DFT results

We ran LDA on AcLaTl<sub>2</sub>Te<sub>2</sub>Se<sub>2</sub> in P2/m (remark: doubtful: it includes the strain energy of another functional's geometry) and found that its excess enthalpy over a mechanical mixture of P2/m AcLaTl<sub>2</sub>Se<sub>4</sub> and P2/m AcLaTl<sub>2</sub>Te<sub>4</sub> is 33.90 meV atom⁻¹.